Computed values

ZrS2 (zirconium disulfide) (space group Fd-3m), (001) face, 12.9 Å film by HISS -> calculated electronic band gap 1.75 eV [measured: ZrS2 (P-3m1): band gap 1.68 eV (n-type)]
La5Zn4Al (space group P4/mmm) by v2-sregTM -> calculated electronic band gap 0.00 eV
Ga6AsP5 (space group R3) by WC -> calculated electronic band gap 1.13 eV
TaIrCo (space group P6_3/mmc), (10-10) face, 14.6 Å film by DFT-HSE06 -> calculated electronic band gap 0.00 eV
BaTlAs (space group P3m1), (11-20) face, 4.6 Å film by DFT (LDA) -> calculated electronic band gap 0.00 eV
Sn2HfSiO6 (space group R3), ultrathin sheet, 1 layer by DFT-r2SCAN -> calculated electronic band gap 4.16 eV
Co8Fe3Ru3Ni2 (space group Fmm2) by DFT-HSE06 -> calculated electronic band gap 0.00 eV
ordered CdSe0.5Te0.5 (space group Cm) by MS-B86bl -> calculated electronic band gap 0.72 eV
Hf3NbN4 (space group R-3m), (11-20) face, 6.3 Å film by HISS -> calculated electronic band gap 0.00 eV
HfTe2Se (space group Pm) by rVV10 -> calculated electronic band gap 0.00 eV
Sr2CN2F2 (space group P-3m1), (11-20) face, 10.0 Å film by DFT-HSE06 -> calculated electronic band gap 3.72 eV
ordered In0.2Ga0.8As (space group I-4m2) by DFT-HSE06 -> calculated electronic band gap 0.96 eV [measured: In0.2Ga0.8As (alloy, F-43m): band gap 1.13 eV (film, 300 K, direct; epitaxial single crystal on (100) GaAs, n = 1e17-1e18 cm-3, electroreflectance)]
CdCN2 (cadmium cyanamide) (space group C2/m) by DFT-HSE06 -> calculated electronic band gap 3.64 eV
Ga2Se3 (space group C2/m), sheet, 1 layer by HSE06+D3(BJ) -> calculated electronic band gap 2.09 eV [measured: bulk Ga2Se3 (phase not stated): band gap 1.9 eV]
ScGaAl, (001)-cut slab, about 8 Å thick (on the ordered crystal's own axes), with Ge for the outermost Ga by DFT (LDA) -> calculated electronic band gap 0.00 eV
MgHf2C (space group R-3m), (11-20) face, 9.8 Å film by r2SCAN+SOC -> calculated electronic band gap 0.00 eV
Ca2PN3 (space group Cmce), (001) surface, 16.8 Å film by DFT-HSE06 -> calculated electronic band gap 3.49 eV
Ni3AgSn2Bi (space group Cm), (010) face, 10.4 Å film by DFT-HSE06 -> calculated electronic band gap 0.00 eV
K2PbSnAs2 (space group P3m1) by BLYP -> calculated electronic band gap 0.42 eV
ordered SnSe0.25S0.75Te (space group Cm) by HSEsol -> calculated electronic band gap 0.00 eV
TaWMo2C4 (space group P3m1), (11-20) face, 7.3 Å film by DFT (LDA) -> calculated electronic band gap 0.00 eV
Cr2TaNbC4 (space group R-3m), (11-20) surface, 4.6 Å film by DFT-PBEsol -> calculated electronic band gap 0.00 eV
GaSi2GeC3N (space group Pm) by rev-vdW-DF2 -> calculated electronic band gap 2.41 eV
NaAgF2 (space group C2/m) by HSEsol -> calculated electronic band gap 3.60 eV
ordered Sn0.4Ge0.2Si0.4 (space group C2/m), (001) face, 11.5 Å film, hydrogen-capped by DFT (LDA) -> calculated electronic band gap 0.43 eV
Sn5STe4 (space group R-3m), (11-20) surface, 4.4 Å film by DFT-HSE06 -> calculated electronic band gap 1.37 eV
Ce2PtRh5B2 (space group I4/mmm) by DFT-r2SCAN -> calculated electronic band gap 0.00 eV
CsGaSe2 (space group C2/c), (100) face, 10.5 Å film by DFT-HSE06 -> calculated electronic band gap 3.02 eV
Ti4Ta3VN4 (space group I4mm) by DFT-PBEsol -> calculated electronic band gap 0.00 eV
Ag3SbO4 (space group P4_122) by GW (G0W0 from r2SCAN) -> calculated electronic band gap 1.00 eV
ordered CoSn0.5Ge0.5 (space group P2_1/c), (001) face, 13.4 Å film by HISS -> calculated electronic band gap 0.00 eV
pyrite-type GeN2 by DFT (LDA) -> calculated electronic band gap 2.57 eV